Computed values

GeSe, sheet, +3% equibiaxial in-plane strain; DFT-PBE; minimum optical phonon frequency ω_min at the Γ point (imaginary modes negative): 73.08 cm-1
GeS, sheet; hybrid DFT (HSE06); calculated energy gap: 1.85 eV
ScPbSe2I in No. 119; DFT-PBEsol; ΔEf: -0.93 eV atom⁻¹
SrPtIn2 in Cmcm; LDA (VWN); average DOS within approximately ±0.2 eV of the Fermi level: 0.445 states/eV per atom
Ge3Sc2Se3Te3 in No. 12, pressurized to 0.5 GPa; DFT-PBE; lattice parameter a: 12.73 Å; lattice parameter b: 5.767 Å; c: 8.116 Å; theoretical density: 5.388 g/cm3; avg. NN distance rNN: 2.781 Å; minimum distance from Te to its nearest neighbors: 2.850 Å
CrMoCSi in R3m; LAK; average DOS within approximately ±0.2 eV of the Fermi level: 0.769 states/eV per atom; Fermi-surface average of vF: 3.182 10⁵ m/s
WOS in No. 65; revTPSS; average DOS within approximately ±0.2 eV of the Fermi level: 0.364 states/eV per atom
rock-salt InN in Fm-3m; DFT-PBEsol (remark: doubtful); average DOS within approximately ±0.4 eV of the Fermi level: 0.041 states/eV per atom
cadmium zinc oxide CdZnO2 in No. 156, biaxially strained by +1.5% in the (0001) plane; DFT-PBE (remark: without LO-TO splitting); maximum zone-center phonon frequency (no LO-TO splitting): 495 cm-1
indium gallium telluride InGaTe2 in No. 23; DFT-PBE; largest In–ligand distance in the first coordination shell: 3.583 Å
intermetallic AgAuSn in No. 139, uniaxial strain ∥ [110]: +3%, transverse dimensions constant; MACE-MPA-0 (machine-learned potential); E_strain: 5.455 meV per atom; uniaxial tensile stress (negative in compression): 2.597 GPa
WC-type CrC; DFT-PBE; volume per atom: 8.3 Å^3/atom
zirconium hafnium nitride ZrHfN2 in No. 187; DFT-PBEsol; theoretical density: 10.67 g/cm3; avg. NN distance rNN: 2.258 Å; lattice parameter a: 3.143 Å; c: 5.414 Å; average distance from the Hf site to its 6 nearest neighbors: 2.253 Å
tungsten molybdenum nitride W6MoN7 in No. 187, biaxially strained by +2% in the (11-20) plane; DFT-PBEsol; (11-20) out-of-plane strain: -1.325 %
indium sulfide InS, sheet; DFT-PBEsol; ΔEf: -0.54 eV atom⁻¹
tantalum niobium silicide Ta3Nb3Si4 in No. 38; DFT (r2SCAN); theoretical density: 9.840 g/cm3; avg. NN distance rNN: 2.533 Å; lattice parameter a: 3.503 Å; lattice parameter b: 9.491 Å; c: 9.481 Å; average distance from the Si site to its 9 nearest neighbors: 2.621 Å
intermetallic TiTaCo2Al8 in No. 44, biaxially strained by +3% in the (001) plane; DFT-PBEsol; largest Ti–ligand distance in the first coordination shell: 3.047 Å; (001) out-of-plane strain: -2.408 %
alpha-GaPO4; DFT (LDA); me*: 0.55 mₑ
Al2PAs in No. 115, in the unit cell of Ga2PAs; GFN1-xTB (tight binding); bulk modulus: 46 GPa
Ga4P3As in No. 38; MACE-MPA-0+D3(BJ) (machine-learned potential); ΔEf: -0.39 eV atom⁻¹
barium calcium titanium oxide BaCaTi2O6 in No. 99, in the unit cell of BaSrTi2O6; r2SCAN+rVV10; calculated lowest direct band-gap energy E_dir: 2.389 eV
WMoO6 in Pmm2; DFT (r2SCAN); calculated energy gap: 0.51 eV
SrPbZr2O6 in Pmm2, +0.8% biaxial strain in the (010) plane; DFT-PBEsol (remark: doubtful); hole effective mass (harmonic mean over directions): 1.883 mₑ
intermetallic RhCo3 in No. 65; MACE-MPA-0 (machine-learned potential) (remark: without LO-TO splitting); maximum zone-center phonon frequency (no LO-TO splitting): 235 cm-1